* clean AlSb(110), neutral Bi atom on Sb's site, 1.61 nm² cell: r2SCAN+rVV10 net atomic charge of Bi from Bader analysis, top layer -1.30 e, second-layer Bi Bader charge -1.64 e, net Bader charge on the Bi atom in the third atomic layer -1.65 e, Bader charge of Bi in layer 4 -1.67 e, q(Bi) from Bader partitioning, layer 6 -1.68 e